ordered MoS$_{1.75}$Te$_{0.25}$ (space group #160); PBEsol; lowest zone-center optical phonon frequency (negative if imaginary): 85.96 cm-1
CaScLi$_2$Ga$_2$ (space group #164); r²SCAN; lowest zone-center optical phonon frequency (negative if imaginary): 92.56 cm-1
chalcopyrite CdSnP2 (space group I-42d), +2.25% shear strain between [001] and [100]; r²SCAN; lowest zone-center optical phonon frequency (negative if imaginary): 59.67 cm-1
Ti$_2$Rh (space group #139), -1% uniaxial strain along [001]; HSE06; lowest zone-center optical phonon frequency (negative if imaginary): 179.3 cm-1
PtMn (space group #166); r²SCAN (remark: not the ground state; doubtful); lowest zone-center optical phonon frequency (negative if imaginary): 54.23 cm-1
CuTlGeS4 (space group I-4), on the lattice of CuInGeS4; PBEsol; lowest zone-center optical phonon frequency (negative if imaginary): 71.24 cm-1
NbPd$_2$ (space group #71), at 2 GPa; PBEsol; lowest zone-center optical phonon frequency (negative if imaginary): 139.4 cm-1
In$_4$PN$_2$Sb (space group #115); r²SCAN; lowest zone-center optical phonon frequency (negative if imaginary): 36.02 cm-1